With r2SCAN+D3(BJ)-ATM, we obtain for Ti5TaAu2 (No. 115) an average volume per atom of 16.4 Å^3/atom. With vdW-DF2, we obtain for Ca2HfZrP4 (P2/m) an average volume per atom of 22.3 Å^3/atom.